First-principles data

At the HSE level, Sn on Hf's site next to a vacancy of O in monoclinic HfO2 [P21/c] (charge -1, spin 1/2, on the O site with 3 Hf at a mean 2.08 Å, about C1 symmetry, nucleus: Hf with 6 O at 2.03 to 2.24 Å, 3.0 Å from the atom with the most spin) (remark: the isotropic part lacks core polarization) shows a principal ¹⁷⁷Hf hyperfine value (smallest in size) of 42.8 MHz, a principal ¹⁷⁷Hf hyperfine value (middle in size) of 45.9 MHz and a principal ¹⁷⁷Hf hyperfine value (largest in size) of 67.4 MHz.